Simulation summary

When a surface Hf atom (bonded to 6 O, and to N of the adsorbate; 3.0 Å below the adsorbate-free surface's top heavy atom) beside intact adsorbed Al(NMe2)3 on amorphous HfO2 bearing 6.7 OH groups per square nanometer (adsorbate coverage of 0.84 per nm²) is calculated with r2SCAN+rVV10 (remark: one small patch, and a learned potential made the glass; at best metastable, as a reacted form is lower), the shortest bond length Hf-O is 2.05 Å, the longest bond length Hf-O is 2.35 Å and the bond length Hf-N (to the adsorbate) is 2.45 Å.